Computed values

| formula | system | functional | remark | vertical CTL (0 → +1) referenced to the Si VBM [eV] | Franck-Condon relaxation energy in charge state +1 after the vertical transition from 0 [eV] | 1D configuration coordinate offset ΔQ, charge states +1/0 [amu^½ Å] |
|---|---|---|---|---|---|---|
| N vacancy close to the Si(001)/Si2N2O interface | d = 0.2 Å into Si from interface 1, 3 bonded Si neighbours | HSE06 | one site in one model; the defect moves or rebonds away from this site; this method missed its lab check; includes rebonding | -0.12 | 0.78 | 10.7 |